First-principles data

r2SCAN+rVV10 run on Ba2NSbSr in #123 finished: resistivity–mean free path product along the worst axis = 896 ×10⁻¹⁶ Ω m²